## Si(100)-(2×1), with one F on each dimer atom, etch step (*Si)2SiF2 + HF(g) → (*Si)SiF3 + *SiH (HF breaking the Si-Si back bond; once the site has reacted with 1 F2), 1.18 nm² cell
RPBE//r2SCAN+rVV10 results
remark: not checked against measurements
adsorption energy before reaction (negative if bound): 0.08 eV
reaction energy (from the separated reactants to the product): -0.76 eV

## SiO2(101) surface (α-cristobalite) bearing 4.9 OH/nm² as single silanols, reaction O-TaCl4* + ZnEt2 → O-TaEtCl3* + ZnEtCl (ligand swap with a co-reactant; following O-H* + TaCl5 → O-TaCl4* + HCl; the grafted Ta is bonded to one O and one OH of the surface), 1.63 nm² supercell
rev-vdW-DF2//r2SCAN+rVV10 results
remark: not checked against measurements
adsorption energy before reaction (negative if bound): -0.55 eV
reaction energy (from the separated reactants to the separated products): -0.13 eV
reaction energy (from the separated reactants to the separated products, at the best site found): -0.26 eV
reaction energy (from the separated reactants to the adsorbed products, before desorption): -0.75 eV
desorption energy of the gaseous product: 0.62 eV